First-principles data

With RPBE//rev-vdW-DF2, we obtain for CH₃CH₂CH₂(a) → CH₃CHCH₂(a) + H(a) on Al₃Sc(111)-Al/Sc (remark: not checked against measurements) a reaction energy with each species adsorbed separately of 0.30 eV. With optB88-vdW//rev-vdW-DF2, we obtain for Ti(NH₂)F₂* → Ti(HF)(NH)F* on N/Ti-terminated TiN(100) (remark: this method puts whole depositions too far uphill) a reaction energy with each species adsorbed separately of 2.20 eV. Calculations on the reaction [C8H17O3P]H* + MoCl5 → [C8H17O3P]MoCl4* + HCl at a full inhibitor layer of octylphosphonic acid (bound by OctPO3H2 + NH2* → PC8H18O3* + NH3; 4.3 per nm²) on amorphous Si3N4 with 4.3 NH2 and 4.3 NH per nm² (1.16 nm² cell) with optB88-vdW//r2SCAN+rVV10 (remark: not checked against measurements; a chelated product may be lower; its edge-sharing tetrahedra may be unusually reactive; one patch of a glass that a learned potential made; the slab has a lower form) yield a reaction energy from the separated reactants to the separated products of 1.94 eV. With r2SCAN+rVV10, we obtain for the reaction Si-O + H2O → Si-OH + H-O of one molecule with one Si-O bond in amorphous SiO2 with one OH group to six Si (modelled as Si36O75H6) (at one 1.62 Å bond picked as typical, with the attacked Si bonded to 4 O, and the leaving O to 2 Si at an angle of 142° to the bond) (remark: this method missed its lab check on reaction energies; the glass is a bond-switching model) a reaction energy ΔE referenced to the isolated molecule and the bare glass, negative if favorable of 0.05 eV. Calculations on CH₃NH₂(ads) → CH₃(ads) + NH₂(ads) on CoSi₂(111) with Si termination with r2SCAN+rVV10//rev-vdW-DF2 (remark: not checked against measurements) yield a reaction energy with each species adsorbed separately of -0.83 eV. With optB88-vdW//rev-vdW-DF2, we obtain for CH₃N(CH)CH₂(a) → CH₃N(CH)CH(a) + H(a) on IrAl(110)-Al/Ir (remark: not checked against measurements) a reaction energy with each species adsorbed separately of -0.16 eV. Calculations on the reaction [C2H3O2]* + Zr(NMe2)4 → NMe2* + [C2H3O2]Zr(NMe2)3* (Zr(NMe2)4 = tetrakis(dimethylamido)zirconium) at a full inhibitor layer of acetic acid (bound by AcOH → C2H3O2* + ½ H2; 6.7 per nm²), less one molecule per cell, on clean copper (111) surface (surface cell area 1.48 nm²) with r2SCAN+rVV10 (remark: not checked against measurements) yield an adsorbed-product state energy with respect to the isolated reactants of -1.14 eV. Calculations on the reaction O-H* + SiH3Me → O-SiH2Me* + H2 (SiH3Me = methylsilane) on a-HfO₂ slab with 6.7 surface OH per nm² (surface cell area 1.19 nm²) with HSE06-D3(BJ)//r2SCAN+rVV10 (remark: not checked against measurements; one patch of a glass that a learned potential made; other bonds change too) yield an adsorbed-product state energy with respect to the isolated reactants of -0.79 eV, a reaction energy from the separated reactants to the separated products of -0.69 eV and a reaction energy for desorption of the gaseous product of 0.10 eV. Calculations on the reaction O-H* + HfCl4 → O-HfCl3* + HCl at a full inhibitor layer of trimethoxy(propyl)silane (bound by Si(nPr)(OMe)3 + H* → SiC5H13O2* + CH4O; 2.3 per nm²), less one molecule per cell, on hydroxylated m-ZrO₂(-111) surface (4.5 bridging OH/nm²) (surface cell area 1.33 nm²) with r2SCAN+rVV10 (remark: not checked against measurements) yield an adsorbed-product state energy with respect to the isolated reactants of -2.34 eV and a reaction energy from the separated reactants to the separated products of -1.89 eV. Calculations on the reaction AlEt3 → C6H14Al* + H* (by C-H scission; AlEt3 = triethylaluminium) at a full inhibitor layer of aniline (bound by aniline → C6H6N* + ½ H2; 2.6 per nm²) on clean molybdenum (110) surface (surface cell area 1.54 nm²) with r2SCAN+rVV10 (remark: not checked against measurements; other bonds change too) yield an adsorbed-product state energy with respect to the isolated reactants of 0.26 eV. With r2SCAN+rVV10//rev-vdW-DF2, we obtain for AlH(CH₃)₂(a) → Al(CH₃)₂(a) + H(a) on CoAl(110)-Al/Co (remark: this method puts whole depositions too far uphill; the slab's lower magnetic state isn't used) a reaction energy with each species adsorbed separately of 0.01 eV. With r2SCAN+rVV10//rev-vdW-DF2, we obtain for CHNH* → CH* + NH* on the Si-terminated ZrSi₂(021) surface (c < a < b) (remark: not checked against measurements) a reaction energy with each species adsorbed separately of -1.39 eV.